crystal; symmetry; system; theory; remark; result
TiW7; P4/mmm; Hf substituting for Ti, 1 in 4; r2SCAN+SOC; -; substitutional energy 0.61 eV
In2GaP3; Pmm2; Sb substituting for P (site 4 of 4), 1 in 12; r²SCAN; -; substitutional energy 0.85 eV
monoclinic Mg3Y2Si3N8; No. 6; Y(i)^{0} defect, 32-site supercell, all Δμ = 0 relative to the elemental phases; r²SCAN; -; defect formation energy 2.68 eV
hexagonal Ga3N2As; No. 186; Mg(Ga) defect (next to 4 N), 1-in-24 replacement; r²SCAN; -; substitutional energy -2.03 eV
rhombohedral MgHg3ZnTe5; No. 160; (11-20) face, 4.5 Å slab; HSE; -; EA 3.31 eV
Mg2SiO4; Fd-3m; Zr substituting for Mg, 1 in 8; HSE; -; "a 8.204 Å; doped-site bond distance d_avg, averaged over the 6 nearest neighbours 2.191 Å; volume change per atom 5.463 %"
orthorhombic MgCu2SnSe4; No. 31; -; r²SCAN; -; "a 8.168 Å; lattice constant b 7.025 Å; c lattice constant 6.702 Å"
rhombohedral Au2SnSb2; No. 166; (0001) face, 8.0 Å slab; r²SCAN; -; surface energy σ 0.68 J/m^2
orthorhombic La3Ni2Ge2; No. 71; (100) face, 8.5 Å slab; GGA-PBEsol; -; density of states N(E) averaged over approximately EF ± 0.2 eV 0.914 states/eV per atom
Y4In5Se3; C2/m; -; mBEEF; doubtful: it includes the strain energy of another functional's geometry; excess enthalpy over a mechanical mixture of R-3m In3Se and R-3m Y3Se -481.1 meV atom⁻¹
monoclinic InAlTe3; No. 9; (010) face, 12.9 Å slab; PBEsol+D3(BJ); doubtful: it includes the strain energy of another functional's geometry; surface energy σ 0.58 J/m^2
trigonal CoIn8; No. 157; Pb(In) defect (next to 9 In), 1-in-24 replacement; MACE-MPA-0 (machine-learned potential); -; substitutional energy 0.12 eV
orthorhombic Cu2InSn; No. 59; (100) face, 8.2 Å slab; SevenNet-l3i5 (machine-learned potential); -; surface energy σ 0.71 J/m^2
6R-TaSe2; R3m; Ru substituting for Ta (site 1 of 2), 1 in 8; MACE-MPA-0 (machine-learned potential); doubtful: it includes the strain energy of another functional's geometry; substitutional energy 0.69 eV
orthorhombic Pb5Se3Te2; No. 71; -; GGA-PBEsol; -; volume 30.4 Å³ per atom
ScZr4In5; P4/mmm; (110) surface, 8.8 Å film; r²SCAN; -; E_vac − EF 3.87 eV